## BST50 (BaSrTi₂O₆) [R3m, #160], -2% biaxial strain in the (0001) plane
GGA-PBEsol results
a: 5.473 Å
c-axis length: 13.85 Å
mass per unit volume: 5.780 g/cm³
avg. NN distance rNN: 2.069 Å
minimum first-shell distance around Ti: 1.904 Å
maximum distance from Ti to its first-shell neighbors: 2.012 Å

## KYInTaO6 [P4mm], on the lattice of KYBiTaO6
PBE+D3(BJ) results
avg. NN distance rNN: 2.151 Å
mean distance between the indium site and the 5 closest atoms: 2.178 Å

## W2PdNi [Pmmm]
SevenNet-l3i5 (machine-learned potential) results
remark: without LO-TO splitting
highest Γ-point phonon frequency: 226 cm-1

## BaSrZr₂O₆ [Amm2, #38], +1.5% biaxial strain in the (001) plane
GGA-PBEsol results
average electron effective mass: 0.52 m_e

## Sc₂InGa₂N₅ [R3̄m, #166]
PET-OMat-S (machine-learned potential) results
volume: 11.1 A^3/atom

## Ge₅Si [P3̄m1, #164], -1% biaxial strain in the (0001) plane
SCAN results
energy difference ΔE with respect to the unstrained lattice: 2.423 meV atom⁻¹
average in-plane stress (σxx + σyy)/2 (tensile > 0): -2.166 GPa

## AlTaO4 [C2/m], +4.5% shear strain between [010] and [001]
HSE06@PBE results
computed bandgap: 5.93 eV

## Sr₂HfTiO₆ [P4mm, #99]
SevenNet-l3i5 (machine-learned potential) results
ΔHf: -3.24 eV atom⁻¹